Calculations on monoclinic LaCO (space group No. 12) with HSE06+D3(BJ) yield a calculated lowest direct bandgap of 4.379 eV.

Calculations on the (100) surface of Cs2NiH4 (space group I4/mmm) (6.1 Å film) with DFT (LDA) yield a calculated lowest direct bandgap of 1.815 eV.

With hybrid DFT (HSE06), we obtain for the (100) surface of LiAg3Cl4 (space group I-42m) (5.8 Å film) a calculated lowest direct bandgap of 3.999 eV.

Calculations on the (110) surface plane of tetragonal cadmium(II) oxide (space group No. 140) (10.8 Å thick) with DFT (PBEsol) (remark: doubtful: the gap is so narrow that the bands may be crossed or inverted) yield a calculated lowest direct bandgap of 0.887 eV. In experiments on CdO (Fm-3m), the smallest direct gap is 2.26 eV (polycrystal, optical, degenerate n-type, annealed at 900 C, Burstein shifted, photocurrent spectroscopy).

Calculations on the (010) surface plane of monoclinic Sr₂ZnNAs (space group No. 11) (6.0 Å thick) with MS-PBEl yield a calculated lowest direct bandgap of 0.937 eV.

With HSE06+D3, we obtain for a freestanding sheet of rhombohedral Cu₂SnBr₆ (space group No. 148) (N = 3 layers) a calculated lowest direct bandgap of 1.667 eV.

With hybrid DFT (HSE06), we obtain for the (010) surface plane of orthorhombic HgZnS₂ (space group No. 33) (15.9 Å thick) a calculated lowest direct bandgap of 2.142 eV.

With hybrid DFT (HSE06), we obtain for the (010) surface of Ag2TeS2Se (space group Cmc21) (12.6 Å film) a calculated lowest direct bandgap of 2.218 eV.

Calculations on the (10-10) surface of AlSiO3 (space group P-31m) (8.2 Å film) with hybrid DFT (HSE06) yield a calculated lowest direct bandgap of 5.109 eV.

With HISS, we obtain for the (112̄0) surface plane of rhombohedral CaLaAsSe (space group No. 160) (10.7 Å thick) a calculated lowest direct bandgap of 1.372 eV.

With hybrid DFT (HSE06), we obtain for the (010) surface plane of monoclinic Ta₂SnO₆ (space group No. 12) (7.7 Å thick) a calculated lowest direct bandgap of 3.682 eV.

Calculations on the (100) surface plane of orthorhombic CdZn₂Te₃ (space group No. 36) (13.1 Å thick) with hybrid DFT (HSE06) yield a calculated lowest direct bandgap of 2.518 eV.

With HSEsol, we obtain for the (100) surface plane of orthorhombic ScNbPt₂Sn₂ (space group No. 31) (8.8 Å thick) a calculated lowest direct bandgap of 0.187 eV.

Calculations on the (010) surface plane of monoclinic BeHg₅Te₆ (space group No. 8) (20.2 Å thick) with DFT (LDA) yield a calculated lowest direct bandgap of 0.262 eV.

With HSE12, we obtain for trigonal Hf₂SnSe₆ (space group No. 162) a calculated lowest direct bandgap of 1.450 eV.

Calculations on the (100) surface plane of tetragonal Ga₅PAs₄ (space group No. 119) (6.0 Å thick) with DFT (PBEsol) (remark: doubtful: the gap is so narrow that the bands may be crossed or inverted) yield a calculated lowest direct bandgap of 0.777 eV. Measurements on bulk GaP0.2As0.8 (alloy, F-43m) find a band gap of 1.65 eV (300 K, direct, electroreflectance).